Calculated properties

We ran HSE06 on tetragonal AgZnGaS$_3$ (I$\bar{4}$2d, no. 122) and found that its E$_{form}$ is -0.73 eV/atom.
When monoclinic Y$_4$Al$_2$O$_9$ is calculated with r2SCAN0, the optical dielectric constant is 3.16, the minimum optical phonon frequency at q = 0 is 77 cm-1 and the highest Γ-point phonon frequency including LO–TO splitting is 944 cm-1.
We ran r2SCAN+rVV10, from the optical spectrum on orthorhombic HfMoTc (Cmcm, no. 63) and found that its plasma frequency of the Drude term is 3.76 eV.
We ran r2SCAN+rVV10 on tetragonal Ag$_2$CdSiTe$_4$ (I$\bar{4}$2m, no. 121) and found that its κ$_L$ along a at room temperature (BTE, r2SCAN) is 0.81 W m⁻¹ K⁻¹, its κ$_{lat}$,b (300 K, BTE, r2SCAN) is 0.81 W m⁻¹ K⁻¹, its κ$_L$ along c at room temperature (r2SCAN-BTE) is 0.63 W m⁻¹ K⁻¹, its κ-weighted median phonon MFP (r2SCAN, BTE, 300 K) is 14.4 nm, its average LTC at room temperature excluding isotope scattering, from r2SCAN Boltzmann transport calculations is 0.76 W m⁻¹ K⁻¹ and its 4-phonon to total scattering rate ratio for heat-carrying modes (phonon BTE, r2SCAN, 300 K) is 30.8 %.
When orthorhombic Mg$_2$ZnSe$_2$S (Cmc2$_1$, no. 36) is calculated with r2SCAN, the lattice thermal conductivity along the most conductive direction at room temperature (BTE, r2SCAN) is 11.18 W m⁻¹ K⁻¹.
When Nb$_2$Co$_3$Si Laves phase is calculated with r2SCAN, the middle principal plasma frequency normalised by the highest is 0.91, the flat-surface absorptance averaged over the solar spectrum is 37 %, the visible light transmission (VLT) at 200 nm film thickness is 0.00 %, the Q$_{LSP}$ (−ε′/ε″) at 555 nm is 0.00, the optical reflectivity at a wavelength of 555 nm is 57 % and the reflectivity difference ΔR between polarisations at λ = 555 nm is 0 points.
We ran r2SCAN+rVV10 on monoclinic Cs$_2$TaCl$_4$F$_2$ (C2/m, no. 12) and found that its bulk modulus B is 13 GPa.
We ran r2SCAN on hexagonal Pr$_7$Hg$_3$ (P6$_3$mc, no. 186) (remark: 4f moments left out) and found that its net magnetic moment μ is 0.00 μB/atom.